Within PBEsol, Nb3Ru3Ge2Si (P31m) is found to have a mean atomic volume of 15 A^3/atom. Within PET-OMat-S (machine-learned potential), Cd3HgSe4 (Pmm2) is found to have a mean atomic volume of 30 A^3/atom.